Simulation summary

| formula | case | method | remark | reactant adsorption energy (negative if bound) [eV] |
|---|---|---|---|---|
| Ru(0001) with an ordered (2×2) adlayer of hcp-site O at θ = 1/4 | reaction SiH3(NiPr2) → SiH3* + NiPr2* (dissociative adsorption), 1.01 nm² surface cell | r2SCAN+rVV10 | not checked against measurements | -1.58 |